crystal	system	theory	remark	thermochemical threshold at 0 K [eV]
gas-phase dissociative ionization e⁻ + MgH(NEtMe) → Mg(NEtMe) + H⁺ + 2 e⁻	-	CCSD(T)//ωB97X-D3(BJ)	not checked against measurements	16.60
gas-phase dissociative electron attachment e⁻ + Ti(NMe2)(OH)2 → Ti(OH)2 + NMe2⁻	-	CCSD(T)//ωB97X-D3(BJ)	not checked against measurements	3.24
gas-phase dissociative electron attachment e⁻ + GeHMeCl → GeMeCl + H⁻	-	r2SCAN-D4//ωB97X-D3(BJ)	not checked against measurements	1.28
gas-phase dissociative electron attachment e⁻ + PHEt → PH⁻ + C2H5	-	B2GP-PLYP-D3(BJ)//ωB97X-D3(BJ)	not checked against measurements	1.79
gas-phase dissociative electron attachment e⁻ + MoCpH(CO)3 → MoCpH(CO)2⁻ + CO	-	B2GP-PLYP-D3(BJ)//ωB97X-D3(BJ)	not checked against measurements	0.42
gas-phase ion-pair formation e⁻ + n-Si4H10 → Si2H5⁺ + Si2H5⁻ + e⁻	parent molecule: tetrasilane	PBE0-D3(BJ)//ωB97X-D3(BJ)	not checked against measurements	9.07
gas-phase dissociative ionization e⁻ + C6HF5 → C6HF4 (SMILES Fc1[c]cc(F)c(F)c1F) + F⁺ + 2 e⁻	parent molecule: pentafluorobenzene	PBE0-D3(BJ)//ωB97X-D3(BJ)	-	22.66
gas-phase dissociative ionization e⁻ + Mo(NtBu)2H → Mo(NtBu)H⁺ + NtBu + 2 e⁻	-	B2GP-PLYP-D3(BJ)//ωB97X-D3(BJ)	not checked against measurements; the double hybrid and the other functionals disagree; spin-contaminated	11.83
gas-phase ion-pair formation e⁻ + MnMe(CO) → MnMe⁻ + CO⁺ + e⁻	-	r2SCAN-D4//ωB97X-D3(BJ)	not checked against measurements; a structure keeps a stray imaginary mode	14.25
gas-phase dissociative electron attachment e⁻ + SiCl2(NMe2)2 → SiCl(NMe2)2⁻ + Cl	-	PBE0-D3(BJ)//ωB97X-D3(BJ)	not checked against measurements	3.33
gas-phase ion-pair formation e⁻ + tmeda → (CH3)2NCHCH2N(CH3)2⁺ + H⁻ + e⁻	parent molecule: tetramethylethylenediamine	CCSD(T)//ωB97X-D3(BJ)	not checked against measurements	8.18
gas-phase dissociative electron attachment e⁻ + WF5(OiPr) → WF5 + OiPr⁻	-	r2SCAN-D4//ωB97X-D3(BJ)	not checked against measurements	2.55
the gas-phase ion-pair formation e⁻ + WH2F2 → WHF2⁺ + H⁻ + e⁻	-	CCSD(T)//ωB97X-D3(BJ)	not checked against measurements; a ground state's spin is unsure	10.40
gas-phase dissociative ionization e⁻ + Si(OH)(OEt)2 → Si(OH)(OEt) + OEt⁺ (rearranged) + 2 e⁻	-	PBE0-D3(BJ)//ωB97X-D3(BJ)	not checked against measurements	9.17
gas-phase dissociative electron attachment e⁻ + Ti(MeCp)I3 → TiI3⁻ + MeCp	-	B2GP-PLYP-D3(BJ)//ωB97X-D3(BJ)	not checked against measurements	1.53
dissociative electron attachment to gas-phase Co(CO)2(NO) producing Co(CO)2⁻ and NO	-	PBE0-D3(BJ)//ωB97X-D3(BJ)	not checked against measurements; a ground state's spin is unsure	0.92